DFT results

- beta-trisilicon tetranitride, H interstitial, charge 0, spin 1/2, about C3h symmetry, nucleus: Si with 4 N at 1.73 to 1.74 Å, 3.06 Å from the atom with the most spin, mean of 6 alike: DD-PBE0 on HSE06 geometries (remark: this charge is never the stable one) ∫(ρ↑ − ρ↓) dV over the atom's Voronoi cell 0.000 electrons
- zinc-blende SiGe, vacancy on the Ge sublattice, an ordered alloy, charge -1, spin 1/2, about Cs symmetry, nucleus: Si with 3 Ge at 2.42 to 2.47 Å, 3.33 Å from the atom with the most spin: HSE06 (remark: a lower, rearranged state exists; the state is in doubt; the ground state is unsure) ∫(ρ↑ − ρ↓) dV over the atom's Voronoi cell 0.202 electrons, s contribution to the site's PAW-sphere spin magnetisation 0.040 electrons, net p-electron spin within the atom's projector augmented-wave sphere 0.059 electrons
- elemental silicon-I, Ga-vacancy complex (V_{Si}–Ga_{Si}), charge 0, spin 1/2, about Cs symmetry, nucleus: Si with 4 Si at 2.35 to 2.36 Å, 3.83 Å from the atom with the most spin, mean of 2 alike: r²SCAN on HSE06 geometries ∫(ρ↑ − ρ↓) dV over the atom's Voronoi cell 0.036 electrons
- 4H-carborundum, vacancy-B pair (V_{C}–B_{Si}), 4H polytype, charge 0, spin 1/2, on the hexagonal site of C and the quasi-cubic site of Si, about Cs symmetry, nucleus: Si with 4 C at 1.88 Å, 3.04 Å from the atom with the most spin, mean of 2 alike: HSE06 ∫(ρ↑ − ρ↓) dV over the atom's Voronoi cell 0.018 electrons, s contribution to the site's PAW-sphere spin magnetisation 0.003 electrons, net p-electron spin within the atom's projector augmented-wave sphere 0.005 electrons, d-orbital spin population in the atom's PAW sphere 0.004 electrons
- α-quartz SiO2 in P3221, C on Si's site next to a vacancy of Si, charge -3, spin 1/2, about C1 symmetry, nucleus: Si with 4 O at 1.60 to 1.62 Å, part of the defect, 4.0 Å from the atom with the most spin: r²SCAN on HSE06 geometries (remark: HSE06, which gave the structure, may spread the hole too far) ∫(ρ↑ − ρ↓) dV over the atom's Voronoi cell 0.000 electrons
- hafnium zirconate (HfZrO4) in Pc, monoclinic, vacancy on the O sublattice, polar orthorhombic phase, Hf and Zr in alternate (001) planes, charge -1, spin 1/2, on the O site with 2 Hf and 2 Zr at a mean 2.19 Å, about C1 symmetry, nucleus: Hf with 6 O at 2.04 to 2.23 Å, 3.39 Å from the atom with the most spin: HSE06 ∫(ρ↑ − ρ↓) dV over the atom's Voronoi cell 0.113 electrons, s contribution to the site's PAW-sphere spin magnetisation 0.002 electrons, net p-electron spin within the atom's projector augmented-wave sphere 0.003 electrons, d-orbital spin population in the atom's PAW sphere 0.060 electrons
- ferroelectric orthorhombic hafnium dioxide, N atom occupying an O lattice site, charge 0, spin 1/2, on the O site with 3 Hf at a mean 2.10 Å, about C1 symmetry, nucleus: Hf with 1 N at 2.10 Å and 6 O at 2.11 to 2.24 Å, 2.1 Å from the atom with the most spin: r²SCAN on HSE06 geometries (remark: the electron may be partly the host's own) ∫(ρ↑ − ρ↓) dV over the atom's Voronoi cell -0.004 electrons
- hexagonal La2O3 in P-3m1, N on O's site next to a vacancy of La, charge +1, spin 1/2, on the O site with 4 La at a mean 2.39 Å, about C1 symmetry, nucleus: La with 7 O at 2.30 to 2.78 Å, 3.73 Å from the atom with the most spin: DD-PBE0 on HSE06 geometries ∫(ρ↑ − ρ↓) dV over the atom's Voronoi cell 0.006 electrons